Computed values

formula, symmetry, method, remark, result, lab value
BaO, "P6₃/mmc, hexagonal", r²SCAN, -, mean electron mass 0.43 electron masses, "BaO (phase not stated): electron mass = 0.59 m_e (600 K, Hall mobility)"
K₂O₇Si₃, "R3̄m, rhombohedral", r²SCAN, -, volume 11.9 Å³ per atom, -
Ruddlesden–Popper Cl₂Cs₂I₂Sn, -, r2SCAN+rVV10, -, net moment 0.00 μB per atom, -
FO₂V, "Ima2, orthorhombic", r2SCAN+rVV10, -, volume 11.9 Å³ per atom, -
B₂LuRh₃, "P6/mmm, hexagonal", r²SCAN, -, volume 12.9 Å³ per atom, -
LaPdTl, "P6̄2m, hexagonal", r²SCAN, -, density 10.11 g/cm³; energy above competing phases -33 meV/atom; cohesive energy 4.12 eV/atom; states at Fermi level 0.75 per eV per atom, -
CdInLiMg, "F4̄3m, cubic", r²SCAN, -, volume 20.5 Å³ per atom, -
NaTl3Se4, P4/mcc, r2SCAN+rVV10, without LO-TO splitting, top optical phonon 201 cm⁻¹, -